DFT results

tetragonal AgCu2SbS4 (I-42m) by r2SCAN -> density of states at the Fermi energy including spin-orbit interaction 0.003 per eV per atom
monoclinic PdTe5 (P2/m) by r2SCAN+rVV10 -> density of states at the Fermi energy including spin-orbit interaction 0.38 per eV per atom
orthorhombic Cr2ZrTaO8 (Cmmm) by r2SCAN -> density of states at the Fermi energy including spin-orbit interaction 0.27 per eV per atom, atomisation energy per atom including spin-orbit effects 6.40 eV per atom
Hf2GaC (P63/mmc) by r2SCAN -> density of states at the Fermi energy including spin-orbit interaction 0.25 per eV per atom